{"compound": "O1 Ta4", "space_group": "C2/m, No. 12", "method": "GGA-PBEsol", "rigidity modulus [GPa]": 94, "tensile modulus [GPa]": 250}
{"compound": "Nb1 O3 Ra1", "space_group": "P6_3/mmc, No. 194", "method": "r²SCAN", "rigidity modulus [GPa]": 66, "tensile modulus [GPa]": 169}
{"compound": "Ag2 Ge1 Li1", "space_group": "Fm-3m, No. 225", "method": "GGA-PBEsol", "rigidity modulus [GPa]": 27, "tensile modulus [GPa]": 74}
{"compound": "B3 O12 Ta2 V1", "space_group": "I4_1/amd, No. 141", "method": "r²SCAN", "rigidity modulus [GPa]": 165, "tensile modulus [GPa]": 415}
{"compound": "Be1 C2 V2", "space_group": "P6_3/mmc, No. 194", "method": "r²SCAN", "rigidity modulus [GPa]": 162, "tensile modulus [GPa]": 398}
{"compound": "rock-salt BaSe", "space_group": "Fm-3m, No. 225", "method": "r2SCAN+rVV10", "rigidity modulus [GPa]": 24, "tensile modulus [GPa]": 59}
{"compound": "As4 Rb5 Ta1 Tl2", "space_group": "Pnma, No. 62", "method": "r2SCAN+rVV10", "rigidity modulus [GPa]": 9, "tensile modulus [GPa]": 22}
{"compound": "Co6 Fe1 Ni3", "space_group": "P4/mmm, No. 123", "method": "r²SCAN", "rigidity modulus [GPa]": 90, "tensile modulus [GPa]": 236}